scandium monosulfide (ScS) (P6$_{3}$/mmc, hexagonal), $\mathrm{W_{Sc}}$ defect, 1 in 16 | r2SCAN meta-GGA | D(E) averaged from about 0.4 eV below to about 0.4 eV above E$_{F}$ 0.469 states/eV per atom
double perovskite OsFeCa$_{2}$O$_{6}$(010), 5.5 Å film | r2SCAN meta-GGA | surface energy 1.40 J/m2
SnMnTl$_{2}$Cl$_{6}$(11$\bar{2}$0) (R$\bar{3}$, rhombohedral), 11.1 Å film | BEEF-vdW (remark: not the ground state) | magnetic moment 0.50 μ_B/atom
Ba4Ca4Zn3Cd (Cm) | PET-OMAD-S (machine-learned potential) | enthalpy of formation -0.14 eV/atom
Sn$_{2}$Al$_{2}$La$_{3}$(100) (Immm, orthorhombic), 11.0 Å film | HSEsol | D(E) averaged from about 0.2 eV below to about 0.2 eV above E$_{F}$ 0.757 states/eV per atom
SnZrS$_{4}$(100) (P2$_{1}$, monoclinic), 6.2 Å film | r²SCAN+D3(BJ)-ATM | computed band-gap energy 1.85 eV
In$_{3}$Ca (P6$_{3}$/mmc, hexagonal) | r2SCAN meta-GGA | D(E) averaged from about 0.4 eV below to about 0.4 eV above E$_{F}$ 0.477 states/eV per atom
CuAg$_{2}$PS$_{4}$ (I$\bar{4}$, tetragonal), $\mathrm{As_{P}}$ defect, 1 in 4 | HSE06 hybrid DFT | computed largest eigenvalue gap in the neighborhood of the Fermi level 1.929 eV | computed energy gap between occupied and unoccupied states 1.929 eV
Zn$_{6}$CuHf$_{2}$(0001) (P$\bar{3}$m1, trigonal), 11.1 Å film | BEEF-vdW (remark: doubtful: it includes the strain energy of another functional's geometry) | surface energy 1.07 J/m2
Al$_{6}$Ni$_{6}$Pt$_{2}$RuCo (Imm2, orthorhombic) | DFT (PBEsol) | enthalpy of formation -0.53 eV/atom
AlPtRhMn (F$\bar{4}$3m, cubic) | HLE17 | D(E) averaged from about 0.2 eV below to about 0.2 eV above E$_{F}$ 0.392 states/eV per atom | average electron speed at the Fermi level 5.655 10⁵ m/s | spin polarization around the Fermi energy -2.16 % | largest single-site spin moment (m$_{max}$) 4.150 μ_B
V$_{5}$As$_{3}$ (C2/c, monoclinic), $\mathrm{P_{As}}$ defect (next to 2 As and 8 V), 1 in 12 | HSE06 hybrid DFT | substitution energy -1.15 eV
GaNaAs (C2/m, monoclinic), neutral $\mathrm{Vac_{Ga}}$ defect, 36-atom cell | r²SCAN+D3(BJ) (remark: doubtful) | total spin magnetic moment of the cell 0.500 μ_B | largest single-site spin moment (m$_{max}$) 0.101 μ_B
Mo3Pt2Cu3 (P-4m2), neutral Cu vacancy (next to 4 Cu, 4 Mo and 4 Pt), 32-atom cell, from the pure elements | BLYP (remark: doubtful: it includes the strain energy of another functional's geometry) | E$_{form}$ 0.55 eV
Ir$_{4}$MgSr$_{2}$Sb$_{3}$ (C222, orthorhombic), $\mathrm{Pt_{Ir}}$ defect (site 1 of 3), 1 in 12 | r2SCAN meta-GGA | D(E) averaged from about 0.4 eV below to about 0.4 eV above E$_{F}$ 0.516 states/eV per atom
NiAl$_{3}$Te$_{4}$Br$_{4}$ (P1, triclinic) | r²SCAN+D3(BJ) | magnetic moment 0.08 μ_B/atom